Compound, Symmetry, Case, Method, Remark, Result
CoMoSi, F-43m, "(110) facet, 3.9 Å film", DFT-PBEsol, doubtful, spin polarization near EF -7.10 %
CoAg2Cu, P4mm, "(110) surface, 5.8 Å film", DFT-PBEsol, -, spin polarization near EF -60.22 %; largest local magnetic moment (spin contribution) 1.799 μB
MnPd4Zn, P21/m, "(010) surface, 8.3 Å film", DFT-PBE, not the ground state; doubtful, spin polarization near EF -3.04 %
marcasite-type CoTe2, -, -, DFT-PBE, -, spin polarization near EF 0.92 %; largest local magnetic moment (spin contribution) 0.297 μB
PdPtFe2, Pmmm, "(110) facet, 4.3 Å film", DFT (LDA), doubtful, spin polarization near EF -56.17 %
Fe7Ru, P-6m2, "neutral Fe vacancy (site 3 of 3), 24-atom cell", DFT-r2SCAN, -, spin polarization near EF -12.62 %; total spin magnetic moment of the cell 49.09 μB; largest local magnetic moment (spin contribution) 2.944 μB
Fe2Li2PSb, P4mm, -, DFT-PBEsol, -, spin polarization near EF -25.03 %; largest local magnetic moment (spin contribution) 0.298 μB
RuCePO, P4/nmm, "(100) facet, 4.0 Å film", DFT-PBEsol, -, spin polarization near EF 31.89 %; largest local magnetic moment (spin contribution) 0.304 μB